DFT results

formula, theory, result
tetragonal CsAuCl3(112) on a cubic GaSb(110) substrate, r²SCAN+rVV10 with HSE06 band edges, valence band offset Ev(CsAuCl3) − Ev(GaSb) -1.22 eV; conduction band offset Ec(CsAuCl3) − Ec(GaSb) -0.999 eV
trigonal SrZn2As2(0001) on a cubic BeSe(110) substrate, r²SCAN+rVV10 with HSE06 band edges, valence band offset Ev(SrZn2As2) − Ev(BeSe) 1.41 eV; conduction band offset Ec(SrZn2As2) − Ec(BeSe) -0.843 eV
orthorhombic Sr2GeSe4(010) on a tetragonal AlInAs2(100) [zincblende (110)] substrate, r²SCAN+rVV10 with HSE06 band edges, valence band offset Ev(Sr2GeSe4) − Ev(AlInAs2) -1.08 eV; conduction band offset Ec(Sr2GeSe4) − Ec(AlInAs2) 0.158 eV
P3221 SiO2(01-11) on P42/mnm MnF2(100), r²SCAN+rVV10 with HSE06 band edges, valence band offset Ev(SiO2) − Ev(MnF2) -2.27 eV; conduction band offset Ec(SiO2) − Ec(MnF2) 0.781 eV
orthorhombic BaPdS2(110) on a tetragonal CuInSe2(101) substrate, r²SCAN+rVV10 with HSE06 band edges, valence band offset Ev(BaPdS2) − Ev(CuInSe2) -0.187 eV; conduction band offset Ec(BaPdS2) − Ec(CuInSe2) 0.274 eV
cubic SrO(100) on a SiO2(001) [P4_12_12] substrate, r²SCAN+rVV10 with HSE06 band edges, valence band offset Ev(SrO) − Ev(SiO2) 1.71 eV; conduction band offset Ec(SrO) − Ec(SiO2) -1.07 eV
cubic ZrO2(110) on a trigonal SiO2(10-10) substrate, r²SCAN+rVV10 with HSE06 band edges, valence band offset Ev(ZrO2) − Ev(SiO2) 0.404 eV; conduction band offset Ec(ZrO2) − Ec(SiO2) -2.46 eV
tetragonal Bi2O2Se(103) on a monoclinic SnNb2O6(11-1) substrate, r²SCAN+rVV10 with HSE06 band edges, valence band offset Ev(Bi2O2Se) − Ev(SnNb2O6) -0.261 eV; conduction band offset Ec(Bi2O2Se) − Ec(SnNb2O6) -1.79 eV
tetragonal AgAuF4(100) on an orthorhombic SrBi2Ta2O9(100) substrate, r²SCAN+rVV10 with HSE06 band edges, valence band offset Ev(AgAuF4) − Ev(SrBi2Ta2O9) 0.523 eV; conduction band offset Ec(AgAuF4) − Ec(SrBi2Ta2O9) -0.912 eV
tetragonal ZnGa2Te4(100) on a cubic ZnAl2O4(100) substrate, r²SCAN+rVV10 with HSE06 band edges, valence band offset Ev(ZnGa2Te4) − Ev(ZnAl2O4) 4.51 eV; conduction band offset Ec(ZnGa2Te4) − Ec(ZnAl2O4) 0.00531 eV
trigonal Te(10-10) on a monoclinic Ga2O3(100) substrate, r²SCAN+rVV10 with HSE06 band edges, valence band offset Ev(Te) − Ev(Ga2O3) 3.61 eV; conduction band offset Ec(Te) − Ec(Ga2O3) -0.149 eV
orthorhombic BaSi2O5(100) on a TiO2(100) [P4_2/mnm] substrate, r²SCAN+rVV10 with HSE06 band edges, valence band offset Ev(BaSi2O5) − Ev(TiO2) 1.84 eV; conduction band offset Ec(BaSi2O5) − Ec(TiO2) 5.15 eV